Calculated properties

Crystal	Symmetry	Theory	Remark	Calculated band-gap energy [eV]
GaPSe4	P-42c	HSE06	-	2.32
V2Te3	C2/m	HSE06	-	0.28
K3PmSm2O6	#12	HSE06	4f levels left out	5.26
Mg2Hf3Pt3	P63/mcm	r2SCAN	-	0.00